| compound | case | theory | remark | isotropic hyperfine interaction with the ²⁹Si nucleus [MHz] | A_dip(²⁹Si) (A∥ = A_iso + 2A_dip) [MHz] |
|---|---|---|---|---|---|
| Si | C-C pair (C_Si–C_i), charge 0, spin 1, about D2d symmetry, nucleus: Si with 4 Si at 2.35 to 2.36 Å, 7.22 Å from the atom with the most spin, mean of 8 alike | r2SCAN on HSE06 geometries | the isotropic part lacks core polarization | -3.71 | -0.35 |